{"compound": "isolated system of one neutral aluminum atom and one neutral scandium atom", "system": "lowest-energy state found, zero impact parameter, as a function of c.m. collision energy", "method": "scalar-relativistic Hartree-Fock", "remark": "not checked against measurements", "distance of closest approach (at 1000 eV) [Å]": 0.4274, "distance of closest approach (at 3000 eV) [Å]": 0.2691}
{"compound": "CH3C(CH2)NCCH3 adsorbed on the Si-terminated CoSi2(111) surface", "method": "r2SCAN+rVV10//rev-vdW-DF2", "remark": "the same calculation in rev-vdW-DF2 missed its lab check", "formation energy (against CH4(g), NH3(g) and H2(g)) [eV]": 5.20}
{"compound": "intermetallic CaAuGa", "space_group": "Pnma, #62", "system": "at the r2SCAN equilibrium geometry, lattice constants ordered b < a < c", "method": "LAK + Boltzmann transport with a constant mean free path", "remark": "not checked against measurements", "transverse orbital magnetoresistance Δρ/ρ (averaged over three axes, with field times mean free path at 100 T nm) [%]": 2.6, "transverse orbital magnetoresistance Δρ/ρ (averaged over three axes, with field times mean free path at 1000 T nm) [%]": 48, "longitudinal orbital magnetoresistance Δρ/ρ (averaged over three axes, with field times mean free path at 100 T nm) [%]": 1.2, "longitudinal orbital magnetoresistance Δρ/ρ (averaged over three axes, with field times mean free path at 1000 T nm) [%]": 21}
{"compound": "interstitial O in amorphous In-Ga-Zn oxide (In:Ga:Zn = 1:2:1)", "system": "at a site where it rests at charge 0 as a peroxide ion, with O bonded to In at 2.14 Å, In at 2.20 Å, and O bonded to Zn at 2.01 Å, Zn at 2.21 Å, In at 2.25 Å", "method": "DFT (r2SCAN)", "remark": "a learned potential made the glass; not checked against measurements, and a related check on crystals missed; the RPA puts such levels lower in energy; one site in one model", "transition level below conduction band (0/-2) [eV]": 0.70}